First-principles data

GGA-PBEsol predicts that hexagonal AsLa2Pd2Si in No. 187 has a heat of formation of -1.09 eV atom⁻¹.

optB86b-vdW gives monoclinic CrMnSe4 in No. 10 a D(E) averaged from about 0.2 eV below to about 0.2 eV above E_F of 0.387 states/eV per atom, a near-E_F spin polarization of 59.81 % and a largest local spin magnetic moment μ_spin of 2.999 μ_B.

GGA-PBEsol predicts that Ge substituting for Co in D019 MoCo3 in P63/mmc (1 in 18) has a D(E) averaged from about 0.4 eV below to about 0.4 eV above E_F of 0.981 states/eV per atom, a cell spin magnetic moment of 0.000 μ_B and a largest local spin magnetic moment μ_spin of 0.000 μ_B.

optPBE-vdW predicts that the (010) surface of Ti6CoCu5 in Cmm2 (12.9 Å film) has a D(E) averaged from about 0.2 eV below to about 0.2 eV above E_F of 0.730 states/eV per atom.

HSE06 gives the (110) surface of MgZrCo2 in Fm-3m (4.3 Å film) a work function of 3.76 eV.

SevenNet-l3i5 (machine-learned potential) gives CsKO8Br2 in R-3m a heat of formation of -0.41 eV atom⁻¹.

GGA-PBEsol predicts that orthorhombic CuMgO4Pd in No. 74 has a largest local spin magnetic moment μ_spin of 0.589 μ_B.

LDA predicts that Zn incorporated on the In sublattice (next to 1 As and 3 Sb) in trigonal Al2As2InSb in No. 156 (1 in 8) (remark: doubtful: it includes the strain energy of another functional's geometry) has a substitution energy E_sub of -0.43 eV.

r²SCAN gives Ba2HfTe4 in P21/m a unit-cell parameter a of 7.896 Å, a cell length b of 7.838 Å and a length of lattice vector c of 9.738 Å.

GGA-PBEsol predicts that vanadium incorporated on the Ti sublattice in tetragonal In5Ti2 in No. 127 (1 in 8) has a D(E) averaged from about 0.4 eV below to about 0.4 eV above E_F of 0.654 states/eV per atom.

r²SCAN gives Te incorporated on the Se sublattice (site 1 of 2) in a sheet of antimony triselenide (Sb2Se3) (1 in 18) (remark: doubtful: the result may have an error that comes from the set-up or the analysis) a valence band maximum below the vacuum level of 5.11 eV.

r2SCAN+rVV10 predicts that double perovskite MnNiO6Sc2 (remark: not the ground state) has a largest local spin magnetic moment μ_spin of 2.662 μ_B.

GGA-PBEsol predicts that a neutral O vacancy (5-fold site) in monoclinic HfO6PtSr2 in No. 12 (30-atom cell, from the pure elements) has an energy of formation of 3.01 eV.

r²SCAN predicts that a monoclinic CuIr(1 0 0) slab in No. 12 (10.7 Å film) has a specific surface energy of 1.94 J m⁻².

GGA-PBEsol gives hexagonal AgPdZr in No. 194 (remark: without LO-TO splitting) a top zone-centre optical mode of 193 cm-1.

LDA predicts that Hf5In in P-62m (remark: doubtful: it includes the strain energy of another functional's geometry) has a heat of formation of -0.04 eV atom⁻¹.

r²SCAN gives Fe incorporated on the Pt sublattice in triclinic Ca3PtZn3 in No. 2 (1 in 4) a unit-cell parameter a of 4.322 Å, a cell length b of 5.774 Å, a length of lattice vector c of 14.41 Å, a ⟨d_NN⟩ (dopant site, 4-fold coordination) of 2.542 Å and a change in cell volume per atom of 0.155 %.

LDA predicts that tetragonal Co4CuPt5 in No. 123 (remark: doubtful: it includes the strain energy of another functional's geometry) has a heat of formation of -0.04 eV atom⁻¹.

GGA-PBEsol gives monoclinic Hg2S6SeTeZn6 in No. 6 a mixing energy relative to HgZn3S3Te and HgZn3S3Se in the R3m structure of 0.354 meV/atom.

HSE06 gives an InO3Rh perovskite(0 0 1) slab (5.3 Å film) a calculated lowest direct bandgap of 2.160 eV.

BEEF-vdW predicts that a tetragonal PtRh3(1 0 0) slab in No. 139 (3.8 Å film) has a work function of 5.54 eV.

BEEF-vdW gives Ca2Pd6Ga in C2/m a D(E) averaged from about 0.4 eV below to about 0.4 eV above E_F of 0.370 states/eV per atom.

HSE12 gives CdHgIn8Sb8Se2 in Cm (remark: doubtful: it includes the strain energy of another functional's geometry) a mixing energy relative to CdIn4Sb4Se and HgIn4Sb4Se in the R3m structure of -0.819 meV/atom.

rigid-ion Morse (force field) predicts that tetragonal BaCaO4Sr2 in No. 123 has an elastic Debye temperature θ_D of 361.9 K.

LDA gives a hexagonal Mg2NiSi(11-20) slab in No. 194 (8.2 Å film) (remark: doubtful: it includes the strain energy of another functional's geometry) a specific surface energy of 1.20 J m⁻².

r²SCAN gives Zr incorporated on the Hf sublattice (10-fold site) in rhombohedral HfNiSi in No. 166 (8.33% Zr) (remark: doubtful: the cells may differ in a second way, such as a distortion that only some of them made, so their differences needn't come from the stated change) a calculated largest E_g near the Fermi energy of 0.225 eV and a calculated occupied-unoccupied gap of 0.225 eV.

r2SCAN+rVV10 gives the (11-20) surface of In4AlN2As3 in R3m (7.8 Å film) a specific surface energy of 0.57 J m⁻².

r²SCAN predicts that Ca2CuAgCoO2S2 in I-4m2 has a near-E_F spin polarization of -59.61 %.

GGA-PBEsol predicts that Mg4Co3RhSi2 in Amm2 has a calculated energy gap of 0.00 eV.

TM gives Au incorporated on the Ru sublattice in tetragonal Ga5RuU in No. 123 (25% Au) (remark: not the ground state; doubtful: the cells may be in different spin or electronic states, so their differences needn't come from the stated change) a cell spin magnetic moment of 6.688 μ_B.

HSE06 gives Cu incorporated on the Ag sublattice (8-fold site) in hexagonal Ag4SrZn in No. 187 (1 in 24) a D(E) averaged from about 0.4 eV below to about 0.4 eV above E_F of 0.353 states/eV per atom.

GGA-PBEsol predicts that BeCd3Te3Se in R3m (remark: doubtful) has a direction-averaged optical dielectric constant of 8.446 and a long-wavelength index of refraction (isotropic average) of 2.906.